1. diamond (carbon), W$_{\mathrm{C}}$ center, overall spin moment 0 μB when the defect charge is -2, 1 μB when it is -3: HSE06 (remark: an unsure charge correction) charge-state transition level (-3/-2) referenced to the VBM 5.21 eV, charge-state transition level (-3/-2) under the CBM 0.09 eV
2. vacuum-separated HfO$_{2}$ (100) slab containing 6 cation planes and constructed from the non-centrosymmetric orthorhombic structure (space group Pca2_1), clean 1×2 slab, polar direction c, 1 V_O and 1 substitutional Ca on Hf sites per 51 Å² cell, dopants in cation layer 2 (surface = 1): r²SCAN+rVV10 (remark: not checked against measurements; includes a move of the O vacancy to the surface) dopant solution energy per Ca atom, rock-salt CaO consumed and monoclinic HfO$_{2}$ released 0.649 eV per Ca, change in the vacuum level difference across the slab relative to the undoped slab (surface closer to the dopants minus surface farther away) -0.16 eV